Calculated properties

DFT-r2SCAN gives interstitial H in amorphous Ga-Zn oxide (Ga:Zn = 1:2) (156-atom sample no. 3) (remark: a learned potential made the glass; the activation energy is too high, to judge by measurements) an activation energy for long-range migration out of the deepest trap site, charge +1 of 1.48 eV.